Simulation summary

Formula; Space group; System; Functional; Remark; Theoretical VBM–CBM gap [eV]
MnTcF₆; Fm3̄m; spins antiparallel between neighbouring (111) planes; DFT (PBEsol); doubtful: a missing or small moment may come from starting with too little spin, or none; 0.00
Sc₂HfZr₂Co₂; P1; -; DFT (PBEsol); -; 0.00
In₂Ga₅PSb₆; R3m; -; HSE06 hybrid DFT; -; 0.00
ZnCoCr₃AlSe₈; R3m; -; HSE06 hybrid DFT; not the ground state; 1.33
BaZnCd₆; P4/mmm; -; HISS+SOC; -; 0.00
CaPdZnGa2; I-4m2; at 2.5 GPa; DFT (PBEsol); -; 0.00
TlGaSTe; P3m1; +2% biaxial strain in the (0001) plane; HSE06+D3(BJ); -; 0.00
Tl₆WO₁₂; R3̄; +6.75% shear, axes [112̄0] and [0001]; revPBE0; -; 2.07
Nb₃TiN₃; Immm; -; HSE06 hybrid DFT; -; 0.00
Li₂BeSiTe₄; P1; -; HSE12s; -; 1.12
RhAlCu₂; Pmm2; biaxially strained by -3% in the (001) plane; optPBE-vdW; -; 0.00
ordered Cs₀.₅Rb₀.₅O; C2/c; -; TASK; -; 4.07
Pd₃Cu₃Au₂; Cmmm; -; HSE06 hybrid DFT; -; 0.00
LaEu₂Al₆Ge₆; P3̄1m; -; MS-PBEl; -; 0.00
SrHOCl; P63mc; +0.75% biaxial strain in the (11-20) plane; mBJ; -; 7.59
LiFeO₂; I4₁/amd; spiral magnetic structure, 90° turn angle; DFT-LDA; -; 0.00
BaCdMnO₄; Fmm2; -; DFT (PBEsol); doubtful: it relaxed to a cell whose proportions differ from the given one's by over 8%; 0.49
ordered CdS₀.₂₅Te₀.₇₅; P3m1; -; HSE12; -; 1.39
Cu₂BiSbS₂Cl₄; Amm2; -; r2SCAN meta-GGA; -; 0.59
Cd5SSeTe3; R3m; on the lattice of Hg5SSeTe3; HSE06 hybrid DFT; -; 0.97
Nb₃Ni₂; P6₃/mmc; fixed Nb₃Pt₂ cell; HISS; -; 0.00
CsCaClBr2; Cmcm; -; DFT-LDA; -; 4.25
Ba₃CaPb₂O₈; P3̄m1; -; r2SCAN0; -; 4.41
TiAu₄; I4/m; +1.5% strain along the [100] axis, no transverse cell relaxation; HISS; -; 0.00